DFT results

compound & symmetry & method & result \\
\hline
HoCo2B2 & I4/mmm & r2SCAN & nearest-neighbour Co–B distance 1.98 angstrom; nearest-neighbour Ho–B distance 2.86 angstrom \\
ZrTi2InC & P4/mmm & r2SCAN & E_f -0.63 eV per atom \\
Dion–Jacobson CsBiNb2O7 & - & r2SCAN & pressure derivative of the band gap -13.0 meV/GPa; calculated band gap volume deformation potential 0.80 eV; calculated hydrostatic deformation potential of the lowest direct gap (dE/d ln V) -1.02 eV; inverse volume compressibility 61.3 GPa \\
AgFe(SeO4)2 & C2/m & r²SCAN+U & mean Fe spin moment together with the spin it induces in its surroundings 5 Bohr magnetons \\
TlCdFeCl5 & C2/c & HSE06 & calculated direct gap Eg^dir 3.67 eV; calculated electronic band gap Eg with SOC included 3.64 eV \\
LuPt2B & P6222 & r2SCAN & K0 182 GPa \\
CuAuZn2 & I4/mmm & r2SCAN & reflectance at 450 nm 58 %; reflectance at 550 nm 60 %; reflectance at 633 nm 77 %; reflectance at 650 nm 82 % \\
ZrF4·3H2O & P21/c & r²SCAN+rVV10 & pressure derivative of the band gap -60.2 meV/GPa; calculated band gap volume deformation potential 1.58 eV; calculated hydrostatic deformation potential of the lowest direct gap (dE/d ln V) 1.77 eV; inverse volume compressibility 26.1 GPa \\
ScPtAu2 & I-4m2 & r2SCAN & product of resistivity and electron mean free path along the least favourable axis 19.6 ×10⁻¹⁶ Ω m² \\
MnFe2AlC & C2/m & r2SCAN & C44 74.1 GPa; C55 78.0 GPa; C66 116 GPa; C15 5.7 GPa; C25 3.8 GPa; C35 8.7 GPa \\
YMgAu4Ga2 & R-3m & r2SCAN & number of electrons in occupied 4d states per Y atom 2.1; occupied Y 4d band centre relative to EF -2.81 eV; number of electrons in occupied 5d states per Au atom 9.7; occupied Au 5d band centre relative to EF -5.12 eV; number of electrons in occupied 4s states per Ga atom 1.4; occupied Ga 4s band centre relative to EF -6.58 eV \\
FePt2Al4 & R-3m & r2SCAN & mean Fe spin moment together with the spin it induces in its surroundings 1.91 Bohr magnetons \\
Ni4Pd3Pt2 & C2/m & r2SCAN & product of resistivity and electron mean free path along the least favourable axis 11.9 ×10⁻¹⁶ Ω m²; spin polarization P of the electric current 48 % \\
AuSb2H4F16 & P-1 & r²SCAN+rVV10 & Nv at 300 K 9.1e+20 cm⁻³; splitting between the top valence band and the next same-spin band 0.79 eV; depth of the opposite-spin valence-band top below the VBM 0.59 eV \\
La3NiRh & C2/m & r2SCAN & product of resistivity and electron mean free path along the least favourable axis 26.1 ×10⁻¹⁶ Ω m² \\
Ca5YAu6 & Immm & r2SCAN & K0 60 GPa \\